r2SCAN+rVV10 predicts that the (010) SrNi$_{2}$ZnF$_{8}$ surface [Cmmm] (thickness t = 10.5 Å) has a largest single-site spin moment (m$_{max}$) of 1.757 Bohr magnetons. HISS predicts that the (11$\bar{2}$0) KUF$_{6}$ surface [R$\bar{3}$] (thickness t = 3.8 Å) has a largest single-site spin moment (m$_{max}$) of 0.858 Bohr magnetons.